r2SCAN on r2SCAN+rVV10 geometries gives an isolated slab with 6 metal-atom layers built from bulk P42/nmc HfO₂ in the (001) orientation (indexed with a = 3.6 Å, b = 3.6 Å, c = 5.2 Å, coverage of 2 H₂O per 25 Å² on each surface) (remark: not checked against measurements; the film left that phase as it relaxed, and what it became depends on the search) a surface excess energy per unit area relative to the parent crystal and gaseous H₂O at 0 K, averaged over both sides of -0.466 J/m² and an E_rel w.r.t. monoclinic P21/c bulk and H₂O(g) at 0 K of 24.1 meV per cation.